rev-vdW-DF2 predicts that SiH2(NEt2)2 adsorbed on bare Ta(110) (coverage 0.81 per nm², intact) (remark: at best metastable, as a reacted form is lower in r2SCAN+rVV10) has a shortest bond from adsorbate Si to surface Ta of 2.58 Å.